With r2SCAN+rVV10//rev-vdW-DF2, we obtain for the elementary step cyclo[C(CH3)(SiH2)CHCHCHCH]* → cyclo[C(CH3)(SiH)CHCHCHCH]* + H* over Si-terminated PtSi(011) (lattice parameters b < a < c) (remark: the same calculation in rev-vdW-DF2 missed its lab check; the saddle has no imaginary mode on a rigid slab) an activation energy (E_a) relative to the adsorbed reactant state of 0.68 eV.
Calculations on a Cl atom (bonded to Si, and to Hf of the surface) of intact adsorbed SiMe3Cl on F-terminated m-HfO2(-111) (18.3 F nm⁻²) (adsorbed at an areal density of 0.76/nm²) with r2SCAN ΔSCF on r2SCAN+rVV10 geometries (remark: not checked against measurements; the surface is metastable, as it has a lower form; a bond of the surface opens) yield a Cl 2p3/2 core-electron binding energy (CEBE) shift referenced to Cl attached to Si in an isolated Si(CH3)3Cl molecule of 1.48 eV, an initial-state part of the Cl 2p3/2 shift (relative to Cl bonded to Si in gaseous SiMe3Cl) of 2.89 eV and a final-state (screening) part of the Cl 2p3/2 shift (relative to Cl bonded to Si in gaseous SiMe3Cl) of -1.41 eV.
With r2SCAN+rVV10, we obtain for the reconstructed clean β-Ga2O3(010) surface after adsorption of 20.4 H/nm² (surface area of 1.37 nm² per cell) (remark: a rebuilt layer, which a real surface needn't reach) a mean net atomic charge (Bader) of added H with 1 O neighbours of 0.61 e and a mean length of the H-O bonds formed by added H with O coordination number 1 of 0.979 Å.
Calculations on the reaction OH(surface) + HF(g) → F(surface) + H2O(g) on 4H-SiC(0001) surface with one OH on every topmost Si atom, after substitution of F for 1.0 OH per nm² (surface area of 0.98 nm² per cell) with r2SCAN+rVV10 (remark: this method missed its lab check on metals; on the hexagonally stacked one of this polytype's two terraces; the starting surface has a lower form) yield a mean energy change of the reaction on going from zero to this coverage of -0.18 eV.